Hf5CN4 (space group R-3m), -2.4% biaxial strain in the (0001) plane, other dimensions held by DFT (PBE) => electronic density of states near the Fermi level (within about 0.2 eV) 0.267 states/eV per atom, strain energy E_s 28.16 meV per atom, average in-plane stress (tensile positive) -16.51 GPa
tetragonal Cu2HgI4, +2.4% biaxial (100) strain at constant perpendicular cell length by DFT (PBEsol) => hole effective mass m_h* harmonically averaged over directions 0.394 m₀, strain energy E_s 4.055 meV per atom, average in-plane stress (tensile positive) 0.869 GPa
Bi2MnV (space group P-3m1, No. 164) by DFT-LDA (remark: doubtful: it includes the strain energy of another functional's geometry) => enthalpy of formation 0.49 eV atom⁻¹
InVO3 (space group R32) by DFT (PBE) => cell parameter a 5.364 angstrom, cell length c 14.07 angstrom, D_calc 6.075 g/cm3, average nearest-neighbour interatomic distance 2.054 angstrom